DFT results

r²SCAN run on melt-quenched amorphous InGaZnO₄ (quench rate 270 K/ps), O atom (bonded to 1 In, 1 Ga and 2 Zn; 3.00 Å from the defect) at an O vacancy (charge 0; the missing O was bonded to 2 In and 1 Zn; nearest metals Zn at 1.7 Å, In at 1.9 Å, In at 2.4 Å, Zn at 2.9 Å and Zn at 3.1 Å) (remark: not checked against measurements; a learned potential made the glass; with the core hole its sign may differ) finished: initial-state O 1s binding-energy shift (relative to its element's mean in the defect-free film) = 0.27 eV, initial-state O 1s binding-energy shift (relative to the same atom without the defect) = 0.10 eV